Simulation summary

GeSb2Te4 (space group R3m, No. 160), nanosheet, 1L by r2SCAN+rVV10 -> ⟨dNN⟩ 2.963 Å, thickness excluding van der Waals radii 11.09 Å, cell length a 4.220 Å
Al3YN4(11-20) surface (space group P3m1, No. 156), film 4.9 angstroms in thickness by DFT-PBE -> ⟨dNN⟩ 1.898 Å, extent of the slab's atomic coordinates along the surface normal 3.937 Å, minimum interatomic distance 1.815 Å
MgCdSSe(11-20) surface (space group R3m, No. 160), film 6.2 angstroms in thickness by DFT-PBEsol -> ⟨dNN⟩ 2.459 Å, extent of the slab's atomic coordinates along the surface normal 4.685 Å, minimum interatomic distance 2.381 Å
rutile IrO2(100) surface, film 9.1 angstroms in thickness by DFT-PBE -> ⟨dNN⟩ 1.970 Å, extent of the slab's atomic coordinates along the surface normal 8.811 Å, minimum interatomic distance 1.960 Å
Co2SrAs2(101) surface (space group I4/mmm, No. 139), film 3.7 angstroms in thickness by DFT-PBEsol -> ⟨dNN⟩ 2.407 Å, extent of the slab's atomic coordinates along the surface normal 2.819 Å, minimum interatomic distance 2.243 Å
Nb4SeSTe6, nanosheet by DFT-PBEsol -> ⟨dNN⟩ 2.620 Å, thickness excluding van der Waals radii 3.823 Å, cell length a 7.060 Å, unit-cell parameter b 12.37 Å, mean separation ⟨d⟩ between selenium and its 3 closest neighbors 2.561 Å, mean separation ⟨d⟩ between sulfur and its 3 closest neighbors 2.414 Å
Zn3HgCdS5(11-20) surface (space group R3m, No. 160), film 3.9 angstroms in thickness by DFT-PBEsol -> ⟨dNN⟩ 2.300 Å, extent of the slab's atomic coordinates along the surface normal 2.625 Å, minimum interatomic distance 2.236 Å
Ge3C(11-20) surface (space group P3m1, No. 156), film 9.0 angstroms in thickness by DFT-PBEsol -> ⟨dNN⟩ 2.140 Å, extent of the slab's atomic coordinates along the surface normal 8.923 Å, minimum interatomic distance 1.842 Å
alpha-HfNBr, nanosheet, 1L by PBE+D3(BJ) -> ⟨dNN⟩ 2.328 Å, thickness excluding van der Waals radii 5.889 Å, cell length a 3.553 Å, unit-cell parameter b 4.101 Å
PdFe(10-10) surface (space group P63/mmc, No. 194), film 9.3 angstroms in thickness by DFT-PBEsol -> ⟨dNN⟩ 2.545 Å, extent of the slab's atomic coordinates along the surface normal 7.861 Å, minimum interatomic distance 2.445 Å
ferruccite (NaBF4), (001) face, film 6.9 angstroms in thickness by DFT (r2SCAN) -> ⟨dNN⟩ 1.545 Å, extent of the slab's atomic coordinates along the surface normal 5.625 Å, minimum interatomic distance 1.389 Å
Ag2Mg(001) surface (space group Immm, No. 71), film 8.8 angstroms in thickness by DFT (LDA) -> ⟨dNN⟩ 2.765 Å, extent of the slab's atomic coordinates along the surface normal 7.074 Å, minimum interatomic distance 2.759 Å
CdHgZnTe3 (space group Imm2), (100) surface, 6.7 Å film by DFT-PBEsol -> ⟨dNN⟩ 2.698 Å, extent of the slab's atomic coordinates along the surface normal 5.039 Å, minimum interatomic distance 2.594 Å
Pb2TeS(11-20) surface (space group R-3m, No. 166), film 8.7 angstroms in thickness by DFT (r2SCAN) -> ⟨dNN⟩ 2.822 Å, extent of the slab's atomic coordinates along the surface normal 6.947 Å, minimum interatomic distance 2.733 Å
B1 LaTe(001) surface, film 9.7 angstroms in thickness by DFT-PBE -> ⟨dNN⟩ 3.151 Å, extent of the slab's atomic coordinates along the surface normal 6.854 Å, minimum interatomic distance 3.046 Å
TiHfSi4(110) surface (space group F222, No. 22), film 8.4 angstroms in thickness by DFT-PBEsol -> ⟨dNN⟩ 2.534 Å, extent of the slab's atomic coordinates along the surface normal 7.546 Å, minimum interatomic distance 2.468 Å
L10 PtNi(110) surface, film 9.5 angstroms in thickness by DFT-PBEsol -> ⟨dNN⟩ 2.564 Å, extent of the slab's atomic coordinates along the surface normal 7.538 Å, minimum interatomic distance 2.539 Å
NiRuSi4(100) surface (space group C2/m, No. 12), film 18.8 angstroms in thickness by DFT-PBE -> ⟨dNN⟩ 2.340 Å, extent of the slab's atomic coordinates along the surface normal 17.08 Å, minimum interatomic distance 2.294 Å
ZrHfO4(010) surface (space group Cmmm, No. 65), film 3.5 angstroms in thickness by DFT-PBE -> ⟨dNN⟩ 2.060 Å, extent of the slab's atomic coordinates along the surface normal 2.576 Å, minimum interatomic distance 2.048 Å
AgTi3(0001) surface (space group P63/mmc, No. 194), film 4.8 angstroms in thickness by DFT-PBEsol -> ⟨dNN⟩ 2.745 Å, extent of the slab's atomic coordinates along the surface normal 2.382 Å, minimum interatomic distance 2.721 Å
alpha-cristobalite SiO2(001) surface (space group P41212, No. 92), film 8.8 angstroms in thickness by DFT-PBEsol -> ⟨dNN⟩ 1.591 Å, extent of the slab's atomic coordinates along the surface normal 7.857 Å, minimum interatomic distance 1.520 Å
HfSeTe (space group P3m1, No. 156), nanosheet, 1L by PBE+D3(BJ) -> ⟨dNN⟩ 2.740 Å, thickness excluding van der Waals radii 3.368 Å, cell length a 3.817 Å
corundum-type In2O3(0001) surface, film 9.8 angstroms in thickness by DFT-PBE -> ⟨dNN⟩ 2.105 Å, extent of the slab's atomic coordinates along the surface normal 7.581 Å, minimum interatomic distance 2.012 Å
NiPtFe2(110) surface (space group Pmmm, No. 47), film 6.4 angstroms in thickness by DFT-PBEsol -> ⟨dNN⟩ 2.490 Å, extent of the slab's atomic coordinates along the surface normal 4.301 Å, minimum interatomic distance 2.451 Å
Zn2STe (space group R3m), (11-20) surface, 6.2 Å film by DFT-PBE -> ⟨dNN⟩ 2.387 Å, extent of the slab's atomic coordinates along the surface normal 4.754 Å, minimum interatomic distance 2.279 Å
Mo5Ti(101) surface (space group P4/mmm, No. 123), film 6.0 angstroms in thickness by DFT-PBE -> ⟨dNN⟩ 2.561 Å, extent of the slab's atomic coordinates along the surface normal 4.619 Å, minimum interatomic distance 2.495 Å
SnSTe (space group F-43m), (001) surface, 11.3 Å film by DFT-PBE -> ⟨dNN⟩ 2.695 Å, extent of the slab's atomic coordinates along the surface normal 8.777 Å, minimum interatomic distance 2.502 Å
Mg4SeTe3 (space group Cm), (010) surface, 6.8 Å film by DFT-PBE -> ⟨dNN⟩ 2.664 Å, extent of the slab's atomic coordinates along the surface normal 4.965 Å, minimum interatomic distance 2.515 Å
AgCo(11-20) surface (space group R-3m, No. 166), film 5.4 angstroms in thickness by DFT-PBE -> ⟨dNN⟩ 2.465 Å, extent of the slab's atomic coordinates along the surface normal 4.331 Å, minimum interatomic distance 2.282 Å
NaCl-type CsI(110) surface, film 5.4 angstroms in thickness by DFT-PBEsol -> ⟨dNN⟩ 3.647 Å, extent of the slab's atomic coordinates along the surface normal 2.562 Å, minimum interatomic distance 3.647 Å
2H-GaP(11-20) surface, film 5.7 angstroms in thickness by DFT-PBEsol -> ⟨dNN⟩ 2.327 Å, extent of the slab's atomic coordinates along the surface normal 4.215 Å, minimum interatomic distance 2.300 Å
Hg2Na, (10-10) surface slab, roughly 14 Å in thickness, outermost Hg sites occupied by Al by DFT-PBE -> ⟨dNN⟩ 2.981 Å, thickness excluding van der Waals radii 11.60 Å, distance from a substituent to the closest unsubstituted atom of the slab 2.698 Å